First-principles data

| Crystal | Space group | System | Theory | Result | experimental value |
|---|---|---|---|---|---|
| LaLuO3 (lanthanum lutetium oxide) | P-6m2, #187 | - | DFT-PBEsol | long-wavelength refractive index n∞ averaged over polarisation directions 1.933; signed birefringence (nε − nω) 0.278 | - |
| half-Heusler TiNiGe | F-43m | - | DFT-PBEsol | long-wavelength refractive index n∞ averaged over polarisation directions 4.657; signed birefringence (nε − nω) 0.000 | - |
| ZrSnS4 | I-4, #82 | - | DFT-PBEsol | long-wavelength refractive index n∞ averaged over polarisation directions 2.477 | - |
| BeTe | F-43m | +2.25% biaxial strain in the (001) plane | DFT-PBEsol | long-wavelength refractive index n∞ averaged over polarisation directions 2.740; signed birefringence (nε − nω) -0.050 | unstrained BeTe (F-43m): refractive index = 2.65 (at 589 nm) |
| BeZnS2 | P63mc | - | DFT-PBEsol | long-wavelength refractive index n∞ averaged over polarisation directions 2.386; signed birefringence (nε − nω) 0.057 | - |
| CaMg2As2 | P-3m1, #164 | at 1 GPa | DFT-PBEsol | long-wavelength refractive index n∞ averaged over polarisation directions 3.023 | - |